DFT results

1. O diffusion along the coincidence interface of W(110) with N-terminated TiN(111), matched at 14:13 surface cells, rotated by 0.8°, TiN strained by 0.8% and -2.2%: r2SCAN (remark: this method missed its lab check; an idealized interface) Q along [-111] (formation + migration) 1.85 eV, Q along [1-12] (formation + migration) 1.85 eV, activation energy in the easiest direction minus the bulk value 1.69 eV, activation energy in the easiest direction minus the bulk value, plus the segregation energy -1.09 eV
2. Mo diffusion along the (11-21)[1-100] symmetric tilt grain boundary in hcp Ru: RPBE (remark: the same calculation in r2SCAN missed its lab check) Q along [1-100] (formation + migration) 3.04 eV, Q along [11-2-6] (formation + migration) 3.04 eV, activation energy in the easiest direction minus the bulk value -1.86 eV, activation energy in the easiest direction minus the bulk value, plus the segregation energy -2.01 eV
3. diffusion of S along the Cu(111)–Ru(0001) coincidence boundary, 13:12 surface cells in registry, relative rotation 16.1°, ruthenium strained by -2.7% and -2.7%: RPBE (remark: the same calculation in r2SCAN missed its lab check; an idealized interface) Q along [-101] (formation + migration) 1.26 eV, Q along [1-21] (formation + migration) 1.26 eV, activation energy in the easiest direction minus the bulk value -0.02 eV, activation energy in the easiest direction minus the bulk value, plus the segregation energy -0.67 eV
4. Pd diffusion in bulk Ir: RPBE (remark: the same calculation in r2SCAN missed its lab check) E_a (diffusion, incl. any defect formation) 3.91 eV